When an added Ni atom in a-SiCN:H (H content 21 at.%) (E_F at midgap) is calculated with r²SCAN+rVV10 on r²SCAN geometries (remark: not checked against measurements; the glass is a bond-switching model; the guest binds to a flaw of the glass in some cells), the stable charge state q is 0.00 e.

We ran DFT-PBEsol on randomly placed Ta atoms on Ir sites in Ir (Fm-3m) (5.8 per 100 lattice sites) and found that its typical Ta–Ta NN distance is 3.50 Å, its typical shortest Ta–Ir distance for each Ta atom is 2.67 Å and its typical Ir–Ir NN distance is 2.69 Å.

When the aqueous-phase process [Ce(H2O)8]³⁺ + C6H6NO6³⁻ → [Ce(C6H6NO6)(H2O)5] + 3 H2O (ligand, in any protonation state: nitrilotriacetate) is calculated with ωB97M-V/SMD//B3LYP-D4 with no outer waters (remark: this method missed its lab check; the method's mean absolute error on like measurements is 9.3 log units), the decadic logarithm of the complexation constant at 25 °C is 29.3 and the standard Gibbs free energy change for the reaction at 25 °C is -167.4 kJ mol⁻¹.

When the reaction NH3(g) → NH2* + H* (dissociative adsorption; NH2 goes to the In atom and H to the N atom) at two top atoms that face each other across a trough (bare In and bare N) on adsorbate-free InN(10-10) (cell cross-section 1.61 nm² parallel to the surface) is calculated with r²SCAN+rVV10, the ZPE shift of the forward reaction barrier, from the adsorbed state is -0.14 eV, the ZPE correction to the transition state energy, referenced to the separated reactants is -0.04 eV, the ΔE_ZPE of adsorption, prior to reaction is 0.10 eV and the difference in zero-point energy between the product and the separated reactants (product minus reactants) is 0.05 eV.

We ran DFT-r2SCAN on the recoil ejection of Al from the surface of Al(110) without adsorbates (θ = 0° kick along the outward normal to Al, anchored by 11 Al-Al bonds, 1.28 Å below the highest atom, 0.90 nm² cell, 0 K) and found that its mean Al-Al anchoring bond length, pre-kick is 2.81 Å, its Bader effective charge of the struck aluminum atom before momentum transfer is 0.15 e and its avg. Bader charge (bonded Al neighbors, pre-kick) is -0.04 e.

We ran PBEsol on r²SCAN geometries on the recoil ejection of RuH from the surface of Ru(0001), with a full layer of H in fcc hollows (outward-normal kick to the whole RuH group incl. shared ligands, 9 Ru-Ru, 2 Ru-H and 2 H-Ru bonds to the surface, Ru 1.04 Å below the highest atom, 1.01 nm² cell, 0 K) (remark: the same calculation in r2SCAN missed its lab check on differences between elements' cohesive energies) and found that its rigid separation energy of neutral RuH from the surface (no atoms relaxed) is 10.28 eV.

When the point defect H_{O} in α-aluminum(III) oxide (R-3c) (charge state -2, 1 unpaired electron, off-center H, resembling a vacancy-interstitial pair, phonon-carrier scattering neglected, defect concentration 1×10²⁰ cm⁻³, directionally averaged) is calculated with HSE06 (partly with r²SCAN force constants) + T-matrix and Boltzmann transport (remark: the same calculation in r2SCAN missed its lab check on dopants that give free carriers; the defect's scattering is probably a little low; leaves out scattering by the defect's spin or reorientation), the lattice thermal conductivity κ_L at 200 K is 37.1 W/mK, the lattice thermal conductivity κ_L at 400 K is 18.9 W/mK and the lattice thermal conductivity κ_L at 600 K is 13.4 W/mK.

We ran PBEsol on r²SCAN geometries on K diffusion via vacancies in tungsten hemicarbide (P-31m) (substitutional on the W site, paired with V_W) (remark: the same calculation in r2SCAN missed its lab check) and found that its E_a for diffusion at constant c_v is 2.85 eV.

We ran DFT-HSE06 on the Lu_{Hf}-Sn_{Hf} complex in monoclinic hafnium(IV) oxide (P21/c) (charge 0, spin 1/2, about C1 symmetry, nucleus: Hf with 7 O at 2.03 to 2.21 Å, 2.21 Å from the atom with the most spin) (remark: the isotropic part lacks core polarization) and found that its isotropic component of the ¹⁷⁷Hf hyperfine tensor is -9.87 MHz and its axial part (A∥ − A_iso)/2 of the ¹⁷⁷Hf hyperfine tensor is -0.48 MHz.

When an O atom (bonded to 3 Ga; 3.96 Å from the defect) at an O vacancy holding one H (charge +1; as H on metal; the missing O was bonded to 3 Ga; nearest metals Ga at 1.7 Å, Ga at 1.9 Å, Ga at 2.8 Å, Ga at 2.9 Å and Ga at 3.2 Å) in amorphous Ga2O3 is calculated with LAK on r²SCAN geometries (remark: such values missed their lab check; a learned potential made the glass), the nuclear quadrupole coupling constant C_Q of ¹⁷O is 7.05 MHz.

We ran DFT-PBEsol on Cu substituting for Ta at the (11-21) twin boundary in WC-type TaN (one solute atom per 0.66 nm²) (remark: not checked against measurements) and found that its segregation energy at the most stable site, relative to a substitutional site in bulk TaN (negative = favorable segregation) is -1.46 eV.

We ran LAK on r²SCAN geometries on an O atom (bonded to 2 Ga and 1 Zn; 3.27 Å from the defect) at an O vacancy (charge 0; the missing O was bonded to 1 Ga and 2 Zn; nearest metals Ga at 1.4 Å, Zn at 1.5 Å, Zn at 1.8 Å, Ga at 3.3 Å and Ga at 3.4 Å) in amorphous Ga-Zn oxide (Ga:Zn = 1:1) (remark: such values missed their lab check; a learned potential made the glass) and found that its nuclear quadrupole coupling constant C_Q of ¹⁷O is 4.59 MHz.

We ran r²SCAN ΔSCF on r²SCAN+rVV10 geometries on an N atom (in C9H24N3Zr; bonded to 2 C and Zr, and to Zr of the surface) of the adsorbed product of the step O-H* + Zr(NEtMe)4 → O-Zr(NEtMe)3* + HNEtMe on hydroxylated (001) face of monoclinic-phase ZrO2 bearing 7.5 bridging OH groups per square nanometer (adsorbate coverage of 0.93 per nm²) (remark: its lab check passed, but had no case like this; the product may have lower forms) and found that its N 1s binding energy (referenced to the vacuum level of the adsorbate-free surface, calibrated to one measured line) is 402.57 eV.

When an In atom (bonded to 6 O at 2.06 to 2.29 Å) in amorphous In-Ga-Zn oxide (In:Ga:Zn = 3:2:1) (defect-free, quenched sample 7) is calculated with LAK on r²SCAN geometries (remark: such values missed their lab check, which had only other elements; a learned potential made the glass), the ¹¹⁵In quadrupolar coupling constant C_Q is -172 MHz.

When an In atom (bonded to 5 O; 2.57 Å from the defect) at interstitial H (charge +1; as a hydroxyl; nearest metals In at 2.6 Å, In at 2.6 Å, In at 2.6 Å, In at 2.7 Å and In at 2.8 Å) in amorphous In2O3 is calculated with LAK on r²SCAN geometries (remark: such values missed their lab check, which had only other elements; a learned potential made the glass), the ¹¹⁵In quadrupolar coupling constant C_Q is -133 MHz.

When the C_{N}-H_{i} complex in β-trisilicon tetranitride (3-coordinate N site, mean N–Si bond length 1.74 Å, spin-only moments 1 μB (charge -1) and 0 μB (charge -2), charge -2 in a higher-lying local minimum) is calculated with HISS (remark: one charge is never the lowest (negative U); the pair isn't bound at some charges), the mass-weighted lattice relaxation ΔQ between the -1 and -2 charge states is 2.55 amu^½ Å and the largest atomic displacement between the -1 and -2 charge states is 0.27 Å.

We ran rev-vdW-DF2 on the reaction 5 ScCp3(g) + 3 SiCl4(g) + 27/2 H2(g) → Sc5Si3(s) + 15 CpH(g) + 12 HCl(g) (remark: this method missed its lab check, putting depositions too far uphill) and found that its ΔE_rxn (electronic) is 19.02 eV, its Gibbs free energy of reaction at 200 °C and 1 bar partial pressure of each gas is 13.72 eV, its Gibbs free energy of reaction at 300 °C and 1 bar partial pressure of each gas is 12.47 eV and its Gibbs free energy of reaction at 400 °C and 1 bar partial pressure of each gas is 11.31 eV.

When the Au_{Si}-Se_{Si} complex in c-elemental silicon (charge +2, spin 1/2, about Cs symmetry, nucleus: Si with 4 Si at 2.35 to 2.37 Å, 7.82 Å from the atom with the most spin, mean of 2 alike) is calculated with PBEsol on HSE06 geometries (remark: the isotropic part lacks core polarization), the ²⁹Si Fermi contact term is -8.85 MHz and the silicon-29 dipolar hyperfine coupling constant (A∥ − A_iso)/2 is -2.49 MHz.

We ran r²SCAN+rVV10 on the band of the bend of OH bonded to Ga (one mode per cell) at the reacting site after the step Ga-O-H* + HfCl4 → Ga-O-HfCl3* + HCl (earlier: GaMe3 binds at O-H and loses Me as CH4, then H2O replaces the grafted group's Me with OH, releasing CH4 (twice)) on α-cristobalite SiO2(101) with 4.9 single silanols per nm² (1.6 nm² cell) (remark: not checked against measurements; the product may have lower forms) and found that its out-of-plane IR intensity per cell is 14 km/mol.

When an O vacancy near the interface of amorphous Al2O3 on monolayer MoS2 (d = 5.2 Å from interface 1 into a-Al2O3, local coordination 3 × Al) is calculated with HISS (remark: one site in one model; shallow levels aren't counted; a lower structure may be missing), the stable charge state across the band gap of monolayer MoS2 is 2 e.

When an In atom (bonded to 5 O; to 6 O without the defect; 3.31 Å from the defect) at an O vacancy (charge +2; the missing O was bonded to 4 Zn; nearest metals Zn at 2.0 Å, Zn at 2.4 Å, Zn at 2.8 Å, Zn at 2.8 Å and Zn at 3.1 Å) in amorphous In-Zn mixed oxide with a molar In-to-Zn ratio of 1:2 is calculated with DFT-r2SCAN (remark: not checked against measurements; a learned potential made the glass; includes a lasting rearrangement of the glass; without the cell's charged background, about 0.2 eV higher per unit of positive charge; with the core hole its sign may differ), the initial-state In 1s binding energy relative to the average for indium in the defect-free film is 0.44 eV and the In 1s binding energy shift in the initial-state approximation, relative to the same atom without the defect is 0.38 eV.

When the elementary step SiI2CH3(ad) → CH3(ad) + SiI2(ad) on HfSi(210) terminated by Si atoms (axis order b < c < a) is calculated with RPBE//rev-vdW-DF2 (remark: only an estimate, as no saddle converged), the forward activation barrier from the adsorbed reactant is 2.20 eV.

We ran r²SCAN on r²SCAN+rVV10 geometries on a surface Cu atom (bonded to 8 Cu, and to Cl of the adsorbate; level with the adsorbate-free surface's top heavy atom; one of 6 alike) beside the adsorbed product of the step WCl5 → WCl4* + Cl* on uncovered (100) face of copper (adsorbate coverage of 0.99 per nm²) (remark: may be in another magnetic state; the product may have lower forms) and found that its Bader atomic charge q(Cu) in the electronic ground state is 0.13 e, its atoms-in-molecules (AIM) charge on Cu with the core vacancy present and its charge counted is 0.61 e and its range of initial-state Cu 2p3/2 core-level shifts among like atoms (max − min) is 0.23 eV.

When the aqueous cleavage of the Si-Si bond of SiH3-SiH3 (a cluster model of silicon) by NH2O⁻ (3 further explicit waters, etchant at 1 mol/L, associative path) is calculated with ωB97M-V/SMD//B3LYP-D4 (remark: this method missed its lab check; no saddle was found, so a constrained structure stands in for it), the ΔG‡(TS1) vs. separated reactants (Si–O formation, 25 °C) is 22.4 kJ mol⁻¹.

When gaseous Sb(SH) (name: (sulfanyl)antimony) is calculated with G0W0@ωB97X-D3(BJ)//ωB97X-D3(BJ) (remark: not checked against measurements), the E_B of occupied level 7 (numbered from the HOMO, degenerate levels grouped) is 14.1 eV, the E_B of occupied level 8 (numbered from the HOMO, degenerate levels grouped) is 15.9 eV, the E_B of occupied level 9 (numbered from the HOMO, degenerate levels grouped) is 17.2 eV and the E_B of occupied level 10 (numbered from the HOMO, degenerate levels grouped) is 22.6 eV.

We ran harmonic transition-state theory on RPBE//rev-vdW-DF2 on the dissociation of adsorbed Ni(CH2CHCH2)2 into adsorbed Ni(CH2CHCH2) and CH2CHCH2 on the Al-terminated NiAl(100) surface and found that its 200 °C forward rate constant, log10(k/s⁻¹) is 13.0, its 300 °C forward rate constant, log10(k/s⁻¹) is 13.1, its 400 °C forward rate constant, log10(k/s⁻¹) is 13.1, its log₁₀(k_−1/s⁻¹), reverse step, per site with θ = 1 for each reacting adsorbate, T = 300 °C is 1.6 and its reactive sticking coefficient at 300 °C (log10) is 0.0.

We ran RPBE//rev-vdW-DF2 on H loss from SiH2I2* to give SiHI2* and H* on the Si-terminated (112) facet of tetragonal-phase WSi2 already carrying 6.4 Br adatoms per nm² (1.24 nm² of surface per periodic cell) (remark: the surface itself rearranges; the layer has a lower arrangement that the search missed; the layer rearranges into a higher form than its reference, and a lower one may exist; the reactant is unbound in this method, so this means little) and found that its forward activation barrier from the adsorbed reactant is 2.85 eV.

When the solution-phase equilibrium C2H3O2⁻ + [Y(C2H3O2)(H2O)6]²⁺ ⇌ [Y(C2H3O2)2(H2O)5]⁺ + H2O (solvent: water) (ligand, in any protonation state: acetate) is calculated with PBE0-D3(BJ)/SMD//B3LYP-D4 with 12 explicit outer waters (remark: the same calculation in ωB97M-V/SMD missed its lab check; the method's mean absolute error on like measurements is 3.3 log units), the decadic logarithm of the complexation constant at 25 °C is -0.6.

We ran LC-ωPBE-D3(BJ)/SMD//B3LYP-D4 on aqueous cleavage of the Si-H bond of SiH-H at an edge of a ten-atom, H-capped silicon cage mimicking a (100) face, by HF2⁻ (associative pathway, 3 additional explicit waters, etchant concentration 1 mol/L) (remark: this method missed its lab check) and found that its ΔG(separated reactants → TS1) for Si-F formation with 2 H transfers at 25 °C is 76.6 kJ mol⁻¹.

When a Mo atom (in C5MoO5; bonded to 5 C, and to Si and Ge of the surface) of reacted Mo(CO)6 (split into C5MoO5 (on Ge and Si) and CO (on Si)) on bare Si0.5Ge0.5(100), with buckled dimers (p(2×2)) (coverage 0.82 per nm²) is calculated with r²SCAN ΔSCF on r²SCAN+rVV10 geometries (remark: not checked against measurements; one random arrangement of the alloy; other products may be lower; less sure for a transition metal in a compound), the Mo 3d5/2 binding energy shift referenced to Mo bonded to 6 C in gaseous molybdenum hexacarbonyl is -1.61 eV, the initial-state part of the Mo 3d5/2 shift (relative to Mo bonded to 6 C in gaseous hexacarbonylmolybdenum) is 0.27 eV and the final-state (screening) part of the Mo 3d5/2 shift (relative to Mo bonded to 6 C in gaseous hexacarbonylmolybdenum) is -1.88 eV.

We ran r²SCAN+rVV10 on a cluster of 2 Ag atoms on the bare RuAl(110) surface (unreacted with the surface) (remark: this method missed its lab check; the program warned about an electronic state; the slab's magnetism may be an artefact) and found that its heaped or upright form energy, taken relative to the flat-lying form is 1.87 eV.

We ran PBEsol (partly with r²SCAN force constants) + T-matrix and Boltzmann transport on the point defect Al_{i} in 4H-carborundum (4H polytype, +1 charge state, defect concentration 1×10²⁰ cm⁻³, free-carrier scattering neglected, directionally averaged) (remark: the same calculation in r2SCAN missed its lab check on dopants that give free carriers; the defect's scattering is probably a little low; from a small supercell, whose images affect the defect strongly) and found that its lattice thermal conductivity κ_L at 200 K is 303 W/mK, its lattice thermal conductivity κ_L at 400 K is 128 W/mK and its lattice thermal conductivity κ_L at 600 K is 87.2 W/mK.